Computed values

Crystal; Space group; System; Method; Remark; Formation energy E_f [eV]
WMoSe4; No. 187; neutral point defect V(Mo), under -1.2% of biaxial strain in the (0001) plane, 24-atom cell, from the pure elements; PBE+D3(BJ); -; 5.21
Hf2TiCN2; No. 44; neutral point defect C(N) (site 2 of 2), 30-atom cell, from the pure elements; PET-MAD-S 1.6 (machine-learned potential); -; 1.57
In2Ga2PAs3; No. 25; neutral point defect In(P), 32-atom cell, from the pure elements; LDA; doubtful: it includes the strain energy of another functional's geometry; 1.57
TiN; -; neutral point defect V(Ti), 32-atom cell, N-rich; PBEsol; -; 0.02
BiSb5Te9; No. 1; neutral point defect Sb(Te) (site 9 of 9), 30-atom cell, from the pure elements; PBE+D3(BJ); -; 0.74
SnGeSiN4; P21/m; neutral N-on-Ge antisite, 28-atom cell, from the pure elements; PBE; -; 6.90
SnSi3C4; No. 156; neutral point defect V(Sn), under -1.5% of biaxial strain in the (0001) plane (on the ordered crystal's own axes), 32-atom cell, from the pure elements; PBE+D3(BJ); doubtful: it includes the strain energy of another functional's geometry; 3.44
Hf2WTiO8; No. 65; neutral point defect V(O) (next to 2 Hf and 1 Ti), 24-atom cell, from the pure elements; LDA; -; 7.24
Ta2Nb2CuAgAl10; No. 139; neutral point defect Al(Nb), 32-atom cell, from the pure elements; PET-MAD-S 1.6 (machine-learned potential); -; 1.90
GeSi7; No. 156; neutral point defect Si(i), 32-atom cell, Si-rich; PBEsol; doubtful; 2.63
fluorite-type AuAl2; -; neutral point defect Al(i), 24-atom cell, Au-rich; PBEsol; -; 1.98
matlockite PbFCl; -; neutral point defect Pb(i), 24-atom cell, from the pure elements; LDA; doubtful: it includes the strain energy of another functional's geometry; 2.92